compound  system  method  remark  dopant or impurity segregation energy, bulk Al substitutional site as zero (negative if trapped) [eV]
Zr at the Σ5 symmetric tilt grain boundary on the (310) plane with [001] tilt axis in fcc Al  solute on the Al site 3.0 Å away from the interface plane, boundary area of 1.01 nm² per solute atom  r²SCAN  this method missed its lab check; may depend on the cell's size  -0.05